single Ru adatom on fcc Co(111)
functional: RPBE
shortest distance to an Co atom at the most stable adsorption site: 2.36 angstrom
perpendicular height over the clean surface's highest atom, in the most favorable site: 1.82 angstrom
Bader charge at the lowest-energy site: -0.10 e
unsigned Hirshfeld spin moment of the adatom in its ground-state adsorption site: 2.06 Bohr magnetons
hcp versus fcc hollow energy difference, hcp minus fcc: -0.066 eV